DFT results

formula, symmetry, system, theory, remark, result
orthorhombic LaScC, Pmmn, "(010) slab, 4.6 Å film", vdW-DF3-opt1, -, density of electronic states g(E) within roughly 0.2 eV on either side of the Fermi level 1.291 states/eV per atom
ordered Hg0.75Zn0.25S, -, "(010)-cut slab, about 8 Å thick (on the ordered crystal's own axes), with Te for the outermost S", DFT-LDA, -, conduction band minimum below the vacuum level 4.2 eV
VFe2S4, Pm, -, PET-OMat-S (machine-learned potential), -, volume 16 Å^3/atom
cubic Ca2PtPd, Fm-3m, "(110) slab, 7.3 Å film", hybrid DFT (HSE06), doubtful: it includes the strain energy of another functional's geometry, surface energy per unit area 0.8 J/m²
monoclinic ordered Mg0.5Zn0.5S0.5Se0.5, Cm, -, SCAN+rVV10, -, theoretical widest DOS gap near the Fermi level EF 2.397 eV; theoretical E_gap (HOMO-LUMO) 2.397 eV
Ca2Bi2TeSe3Br2, Cm, -, DFT (r2SCAN), -, volume 32 Å^3/atom
BaV2F6, P-31m, "(11-20) surface, 5.5 Å film", hybrid DFT (HSE06), not the ground state, ionization energy 4.6 eV
tetragonal Pd2Al, I4/mmm, "(001) slab, 14.8 Å film", HISS, doubtful: it includes the strain energy of another functional's geometry, surface energy per unit area 1.4 J/m²
tetragonal Ca3Pd2Au, P4/mmm, -, DFT (PBEsol), -, B0 61 GPa
rhombohedral YScCSe, R3m, "(11-20) slab, 7.1 Å film", EV93, -, conduction band minimum below the vacuum level 2.4 eV
Sr5Se4Te, I4/m, "(001) surface, 12.6 Å film", hybrid DFT (HSE06), -, conduction band minimum below the vacuum level 2.0 eV
rhombohedral Ir4Ni, R-3m, "(0001) slab, 10.7 Å film", DFT (r2SCAN), -, mean nearest-neighbour distance 2.610 Å; geometric slab thickness excluding atomic radii 8.433 Å; minimum interatomic distance 2.561 Å